Calculated properties

crystal & case & functional & remark & result \\
\hline
InGaZnO4 (amorphous, low density, 5.24 g/cm³) & 24 Ga atoms, melt-quench model no. 7, without defects & DFT-r2SCAN & not checked against measurements; a learned potential made the glass & mean initial-state Ga 1s binding-energy shift (of the 22 bonded to 4 O, relative to the mean of all) 0.02 eV \\
amorphous In-Ga-Zn oxide (In:Ga:Zn = 1:1:4) & 12 Ga atoms, defect-free, quenched sample 3 & DFT-r2SCAN & not checked against measurements; a learned potential made the glass & mean initial-state Ga 1s binding-energy shift (of the 10 bonded to 4 O, relative to the mean of all) 0.04 eV \\